First-principles data

crystal; case; theory; remark; result
polar orthorhombic (Pca21) Hf0.5Zr0.5O2 with Ga on 3.12% of the cation sites and F on 1.56% of the anion sites; zero stress, single Zr16Hf15GaO63F SQS cell, homogeneous polarization switching with polar and spacer layers interchanged; HSE06 on r2SCAN+rVV10 geometries; another path to the same state is lower; calculated electronic band gap (at the transition state) 6.23 eV
polar orthorhombic (Pca21) HfO2 with Al on 3.12% of the cation sites, Gd on 3.12% of the cation sites and compensating vacancies on 1.56% of the O sites; stress-free, one quasi-random Hf30AlGdO63 cell, uniform polarization reversal with oxygen crossing the cation planes, through Pbcm; HSE06 on r2SCAN+rVV10 geometries; 4f levels left out; calculated electronic band gap (at the transition state) 5.24 eV
perovskite cell of 4 SrTiO3 units with 3 of its strontium atoms replaced by barium; lowest arrangement found, (001) film at -3% biaxial strain, space group P4mm; HSE06 on r2SCAN+rVV10 geometries; "not checked against measurements; for one orientation of the dopants"; calculated electronic band gap 3.44 eV
Mg-substituted m-phase HfO2 (P21/c) with a Mg cation fraction of 3.12% and a compensating O-vacancy fraction of 1.56%; epitaxially strained to the (001) plane of the polar phase at 0% biaxial strain, in its own lowest-energy orientation, single Hf31MgO63 SQS; HSE06 on r2SCAN+rVV10 geometries; not checked against measurements; calculated electronic band gap (counting any defect levels) 5.64 eV
the 180° domain wall on (010) in polar orthorhombic (Pca21) HfO2; with the tetragonal pattern kept and the polar layers in register, strained across the polar axis by 0% along a and -3% along b; r2SCAN+rVV10; not checked against measurements; "calculated electronic band gap (of a single domain, on the supercell's k-mesh) 4.93 eV; calculated electronic band gap (with the walls, on the supercell's k-mesh) 4.85 eV; valence band maximum relative to that of a single domain 0.12 eV; conduction-band edge shift relative to a single domain 0.04 eV"
Sr-doped polar orthorhombic ZrO2 (Pca2₁) with Sr on 3.12% of cation sites and charge-compensating vacancies on 1.56% of O sites; epitaxially strained to the (111) plane of the polar phase at -3% biaxial strain, in its own lowest-energy orientation, single Zr31SrO63 SQS; DFT-PBEsol; not checked against measurements; calculated electronic band gap (counting any defect levels) 3.52 eV
polar orthorhombic (Pca21) Hf0.5Zr0.5O2 with La on 6.25% of the cation sites and compensating vacancies on 1.56% of the O sites; (111) film at +1% biaxial strain, one quasi-random Hf15Zr15La2O63 cell; DFT-r2SCAN; not checked against measurements; calculated electronic band gap (counting any defect levels) 3.98 eV
anatase-type TiO2 with Sn occupying 5 of the Ti sites in 8 formula units; single quasirandom supercell with P2 symmetry at zero stress; DD-PBE0 on r2SCAN+rVV10 geometries; not checked against measurements; calculated electronic band gap 4.98 eV